First-principles data

PBEsol run on Bi_2 cluster on uncovered β-Si3N4(0001), no reaction with the surface (remark: the same calculation in r2SCAN+rVV10 missed its lab check; the surface is metastable, as it has a lower form) finished: E(heaped or upright) − E(flat-lying) = 3.16 eV